Sr2Ir2GaSi in P4mm | r2SCAN | spectral reflectance R(λ) at 450 nm 35 % | spectral reflectance R(λ) at 550 nm 42 % | spectral reflectance R(λ) at 633 nm 51 % | spectral reflectance R(λ) at 650 nm 53 %
La2Mg3Ag4 in Cmce | r2SCAN | spectral reflectance R(λ) at 450 nm 59 % | spectral reflectance R(λ) at 550 nm 66 % | spectral reflectance R(λ) at 633 nm 70 % | spectral reflectance R(λ) at 650 nm 70 %
SmB2C2 in P4/mbm | r2SCAN | spectral reflectance R(λ) at 450 nm 21 % | spectral reflectance R(λ) at 550 nm 21 % | spectral reflectance R(λ) at 633 nm 35 % | spectral reflectance R(λ) at 650 nm 39 %
PdSnTe in Pca21 | r2SCAN | spectral reflectance R(λ) at 450 nm 58 % | spectral reflectance R(λ) at 550 nm 58 % | spectral reflectance R(λ) at 633 nm 59 % | spectral reflectance R(λ) at 650 nm 59 %
Mg6In5Bi in Immm | r2SCAN | spectral reflectance R(λ) at 450 nm 79 % | spectral reflectance R(λ) at 550 nm 78 % | spectral reflectance R(λ) at 633 nm 78 % | spectral reflectance R(λ) at 650 nm 78 %
FePdP6 in C2/m | r2SCAN | spectral reflectance R(λ) at 450 nm 49 % | spectral reflectance R(λ) at 550 nm 48 % | spectral reflectance R(λ) at 633 nm 48 % | spectral reflectance R(λ) at 650 nm 48 %
YZrCu6 in Pmm2 | r2SCAN | spectral reflectance R(λ) at 450 nm 48 % | spectral reflectance R(λ) at 550 nm 51 % | spectral reflectance R(λ) at 633 nm 58 % | spectral reflectance R(λ) at 650 nm 58 %
C15 GdPt2 | r2SCAN | spectral reflectance R(λ) at 450 nm 62 % | spectral reflectance R(λ) at 550 nm 58 % | spectral reflectance R(λ) at 633 nm 60 % | spectral reflectance R(λ) at 650 nm 60 %
Y2Ag2Al3 in C2/m | r2SCAN | spectral reflectance R(λ) at 450 nm 50 % | spectral reflectance R(λ) at 550 nm 51 % | spectral reflectance R(λ) at 633 nm 55 % | spectral reflectance R(λ) at 650 nm 56 %
Ca3PdN in Pm-3m | r2SCAN | spectral reflectance R(λ) at 450 nm 37 % | spectral reflectance R(λ) at 550 nm 39 % | spectral reflectance R(λ) at 633 nm 37 % | spectral reflectance R(λ) at 650 nm 35 %
CaSc in P4/nmm | r2SCAN | spectral reflectance R(λ) at 450 nm 45 % | spectral reflectance R(λ) at 550 nm 69 % | spectral reflectance R(λ) at 633 nm 67 % | spectral reflectance R(λ) at 650 nm 67 %
Ag4Te3S8 in R-3m | r2SCAN | spectral reflectance R(λ) at 450 nm 48 % | spectral reflectance R(λ) at 550 nm 43 % | spectral reflectance R(λ) at 633 nm 42 % | spectral reflectance R(λ) at 650 nm 42 %
Ca2MgPd4Ge3 in P-4m2 | r2SCAN | spectral reflectance R(λ) at 450 nm 46 % | spectral reflectance R(λ) at 550 nm 63 % | spectral reflectance R(λ) at 633 nm 65 % | spectral reflectance R(λ) at 650 nm 65 %
Sr2Pd4GeSb3 in P-4m2 | r2SCAN | spectral reflectance R(λ) at 450 nm 24 % | spectral reflectance R(λ) at 550 nm 57 % | spectral reflectance R(λ) at 633 nm 65 % | spectral reflectance R(λ) at 650 nm 65 %
Sr7Pd2Ag2 in Imm2 | r2SCAN | spectral reflectance R(λ) at 450 nm 45 % | spectral reflectance R(λ) at 550 nm 57 % | spectral reflectance R(λ) at 633 nm 64 % | spectral reflectance R(λ) at 650 nm 65 %
MoPt2Ge2Si in Pmc21 | r2SCAN | spectral reflectance R(λ) at 450 nm 46 % | spectral reflectance R(λ) at 550 nm 45 % | spectral reflectance R(λ) at 633 nm 47 % | spectral reflectance R(λ) at 650 nm 48 %
Y2CH2 in P-3m1 | r2SCAN | spectral reflectance R(λ) at 450 nm 24 % | spectral reflectance R(λ) at 550 nm 30 % | spectral reflectance R(λ) at 633 nm 35 % | spectral reflectance R(λ) at 650 nm 36 %
CoNi4Al5 in P4/mmm | r2SCAN | spectral reflectance R(λ) at 450 nm 44 % | spectral reflectance R(λ) at 550 nm 35 % | spectral reflectance R(λ) at 633 nm 39 % | spectral reflectance R(λ) at 650 nm 42 %
La3Pd7Ag2 in R-3m | r2SCAN | spectral reflectance R(λ) at 450 nm 53 % | spectral reflectance R(λ) at 550 nm 54 % | spectral reflectance R(λ) at 633 nm 56 % | spectral reflectance R(λ) at 650 nm 56 %
Ba3Pt4As4 in Immm | r2SCAN | spectral reflectance R(λ) at 450 nm 33 % | spectral reflectance R(λ) at 550 nm 44 % | spectral reflectance R(λ) at 633 nm 48 % | spectral reflectance R(λ) at 650 nm 49 %
V3Au in Cmmm | r2SCAN | spectral reflectance R(λ) at 450 nm 56 % | spectral reflectance R(λ) at 550 nm 57 % | spectral reflectance R(λ) at 633 nm 60 % | spectral reflectance R(λ) at 650 nm 61 %
Sc3Zn2Al2 in C2/m | r2SCAN | spectral reflectance R(λ) at 450 nm 54 % | spectral reflectance R(λ) at 550 nm 52 % | spectral reflectance R(λ) at 633 nm 55 % | spectral reflectance R(λ) at 650 nm 55 %
filled skutterudite BaOs4Sb12 | r2SCAN | spectral reflectance R(λ) at 450 nm 50 % | spectral reflectance R(λ) at 550 nm 50 % | spectral reflectance R(λ) at 633 nm 47 % | spectral reflectance R(λ) at 650 nm 46 %
LaCoAl11 in C2/m | r2SCAN | spectral reflectance R(λ) at 450 nm 69 % | spectral reflectance R(λ) at 550 nm 71 % | spectral reflectance R(λ) at 633 nm 73 % | spectral reflectance R(λ) at 650 nm 73 %
PdCu2Zn6 in P-62m | r2SCAN | spectral reflectance R(λ) at 450 nm 61 % | spectral reflectance R(λ) at 550 nm 59 % | spectral reflectance R(λ) at 633 nm 74 % | spectral reflectance R(λ) at 650 nm 75 %
Tb4Ir7Ge6 in Im-3m | r2SCAN | spectral reflectance R(λ) at 450 nm 50 % | spectral reflectance R(λ) at 550 nm 54 % | spectral reflectance R(λ) at 633 nm 49 % | spectral reflectance R(λ) at 650 nm 48 %
HfCuZn2 in Cmcm | r2SCAN | spectral reflectance R(λ) at 450 nm 43 % | spectral reflectance R(λ) at 550 nm 49 % | spectral reflectance R(λ) at 633 nm 54 % | spectral reflectance R(λ) at 650 nm 55 %
YbIr3B2 in P6/mmm | r2SCAN | spectral reflectance R(λ) at 450 nm 45 % | spectral reflectance R(λ) at 550 nm 46 % | spectral reflectance R(λ) at 633 nm 46 % | spectral reflectance R(λ) at 650 nm 45 %
CaIr2Ge2 in P4/nmm | r2SCAN | spectral reflectance R(λ) at 450 nm 49 % | spectral reflectance R(λ) at 550 nm 52 % | spectral reflectance R(λ) at 633 nm 60 % | spectral reflectance R(λ) at 650 nm 59 %
La2Rh3GaSi4 in P-4m2 | r2SCAN | spectral reflectance R(λ) at 450 nm 44 % | spectral reflectance R(λ) at 550 nm 45 % | spectral reflectance R(λ) at 633 nm 51 % | spectral reflectance R(λ) at 650 nm 51 %
Sr2Ca2Pd3 in C2/m | r2SCAN | spectral reflectance R(λ) at 450 nm 39 % | spectral reflectance R(λ) at 550 nm 47 % | spectral reflectance R(λ) at 633 nm 55 % | spectral reflectance R(λ) at 650 nm 56 %
Ta4AlC2P in P-6m2 | r2SCAN | spectral reflectance R(λ) at 450 nm 48 % | spectral reflectance R(λ) at 550 nm 46 % | spectral reflectance R(λ) at 633 nm 48 % | spectral reflectance R(λ) at 650 nm 48 %